Computed values

At the MS2 level, zinc-blende cadmium telluride in #216 (-1.6% uniaxial strain along [110]) shows an E(ε) − E(0) of 0.791 meV per atom and a uniaxial stress (tension positive) of -0.646 GPa.
At the GGA-PBEsol level, nickel digermanide in #225 shows a volume of 15.2 A^3/atom.
At the GGA-PBEsol level, HgCl$_{3}$ in #5 (remark: doubtful) shows a volume of 31.4 A^3/atom.
According to r²SCAN, SrCaNI in #186 has a lattice parameter along the a axis of 3.912 Å, a c lattice constant of 15.05 Å, a calculated density of 4.472 g/cm³ and a mean nearest-neighbor separation of 2.756 Å.